Computed values

## ordered CdBr0.5Cl2.5 (C2)
DFT-PBEsol results
K0: 2 GPa

## Cu2Ga2HfIr2Ti (P-4m2)
hybrid DFT (HSE06) results
DOS within ~0.2 eV of EF: 0.530 states/eV per atom

## AgMg2GaO4 (I-42m)
DFT-PBEsol results
remark: without LO-TO splitting
maximum zone-center phonon frequency (no LO-TO splitting): 631 cm⁻¹

## Al5Pt (P-3m1)
vdW-DF-cx results
remark: without LO-TO splitting
maximum zone-center phonon frequency (no LO-TO splitting): 356 cm⁻¹

## Mn (R-3m)
WC results
DOS within ~0.2 eV of EF: 1.395 states/eV per atom
avg. Fermi velocity vF: 2.927 10⁵ m/s

## C2Sc3 (P-3m1)
PET-OMat-S (machine-learned potential) results
heat of formation: -0.5 eV per atom

## Au2CaSe2SiTe2 (C2)
SCAN results
remark: doubtful: it includes the strain energy of another functional's geometry
heat of formation: -0.6 eV per atom

## Al3BP4 (Pmm2)
DFT (LDA) results
calculated energy gap: 0.8 eV